Crystal	Space group	Case	Theory	Remark	Result
α-Al2O3	-	nitrogen-for-oxygen substitution complexed with a hafnium-for-aluminum substitution (N_{O}–Hf_{Al}), charge -1, spin 1/2, about C1 symmetry, nucleus: O with 4 Al at 1.85 to 1.98 Å, 3.36 Å from the atom with the most spin	HSE	-	isotropic ¹⁷O hyperfine coupling a -12.1 MHz; axial ¹⁷O hyperfine coupling b (A∥ = a + 2b) -1.23 MHz; quadrupole coupling eQVzz/h of ¹⁷O 2.28 MHz; field-gradient asymmetry η 0.39; net spin on the atom (in its Voronoi cell) 0.022 electrons; net s spin on the atom (in its PAW sphere) 0.001 electrons
ordered Hf0.5Zr0.5O2	Pc	titanium-for-hafnium substitution complexed with an aluminum-for-zirconium substitution (Ti_{Hf}–Al_{Zr}), polar orthorhombic phase, Hf and Zr in alternate (001) planes, charge -2, spin 1/2, about C1 symmetry, nucleus: O with 1 Ti at 2.02 Å and 2 Zr at 2.03 to 2.15 Å, 2.02 Å from the atom with the most spin	r²SCAN on HSE06 geometries	in a test radical the isotropic part was over 25% off the all-electron value	isotropic ¹⁷O hyperfine coupling a 3.80 MHz; axial ¹⁷O hyperfine coupling b (A∥ = a + 2b) -0.78 MHz
monoclinic HfO2	P21/c	Al on Hf's site next to interstitial Cu, charge +1, spin 1/2, about C1 symmetry, nucleus: O with 1 Cu at 1.92 Å and 3 Hf at 2.12 to 2.18 Å, 1.92 Å from the atom with the most spin	HSE	-	isotropic ¹⁷O hyperfine coupling a -28.4 MHz; axial ¹⁷O hyperfine coupling b (A∥ = a + 2b) -13.8 MHz; quadrupole coupling eQVzz/h of ¹⁷O -2.68 MHz; field-gradient asymmetry η 0.57; net spin on the atom (in its Voronoi cell) 0.073 electrons; net s spin on the atom (in its PAW sphere) 0.004 electrons
monoclinic ZrO2	P21/c	N on O's site next to Ti on Zr's site, charge 0, spin 1/2, on the O site with 3 Zr at a mean 2.09 Å, about C1 symmetry, nucleus: O with 3 Zr at 2.14 to 2.23 Å and 1 Ti at 2.35 Å, 2.91 Å from the atom with the most spin	r²SCAN on HSE06 geometries	this charge is never the stable one; in a test radical the isotropic part was over 25% off the all-electron value	isotropic ¹⁷O hyperfine coupling a -9.06 MHz; axial ¹⁷O hyperfine coupling b (A∥ = a + 2b) -3.33 MHz